{"compound": "BaLu2Se4", "space_group": "#227", "method": "MACE-MPA-0 (machine-learned potential)", "lowest optical phonon frequency at Γ (imaginary shown as negative) [cm^-1]": 36.25}
{"compound": "Al2Cu3Zn", "space_group": "#123", "method": "GAM", "lowest optical phonon frequency at Γ (imaginary shown as negative) [cm^-1]": 125.0}
{"compound": "K2Li2O4Pt", "space_group": "#12", "system": "+1% uniaxial strain along [001], other dimensions held", "method": "MACE-MPA-0 (machine-learned potential)", "lowest optical phonon frequency at Γ (imaginary shown as negative) [cm^-1]": 67.34}
{"compound": "CsGaSe4Zn2", "space_group": "#23", "method": "HSE06", "lowest optical phonon frequency at Γ (imaginary shown as negative) [cm^-1]": -33.39}
{"compound": "AgC2K", "space_group": "#131", "method": "HSE06", "lowest optical phonon frequency at Γ (imaginary shown as negative) [cm^-1]": 36.94}
{"compound": "Mo2S2Se4W", "space_group": "#8", "system": "+2.4% uniaxial strain along [010], other dimensions held", "method": "rVV10", "lowest optical phonon frequency at Γ (imaginary shown as negative) [cm^-1]": 87.75}
{"compound": "Bi4Gd4Pd3Pt", "space_group": "#215", "method": "PET-OMat-S (machine-learned potential)", "lowest optical phonon frequency at Γ (imaginary shown as negative) [cm^-1]": 70.27}
{"compound": "Ba3O8Ta2", "space_group": "#166", "method": "r2SCAN", "lowest optical phonon frequency at Γ (imaginary shown as negative) [cm^-1]": -49.09}
{"compound": "ordered Ge0.125Si0.875", "space_group": "#8", "system": "on the lattice of SnSi7", "method": "r2SCAN", "lowest optical phonon frequency at Γ (imaginary shown as negative) [cm^-1]": 108.5}
{"compound": "Nb5Pd", "space_group": "#65", "system": "-2% biaxial strain in the (010) plane", "method": "PBEsol", "lowest optical phonon frequency at Γ (imaginary shown as negative) [cm^-1]": 115.8}
{"compound": "CdO2Sr", "space_group": "#62", "method": "r2SCAN+D3(BJ)-ATM", "lowest optical phonon frequency at Γ (imaginary shown as negative) [cm^-1]": 63.07}
{"compound": "CNVW3", "space_group": "#44", "system": "-1.5% biaxial strain in the (010) plane", "method": "r2SCAN", "lowest optical phonon frequency at Γ (imaginary shown as negative) [cm^-1]": 119.4}